Computed values

[r²SCAN] Li₄Hf₂TiS₆ (space group P2₁/m) (remark: the magnetic order is undecided): magnetic moment per atom = 0.09 μB per atom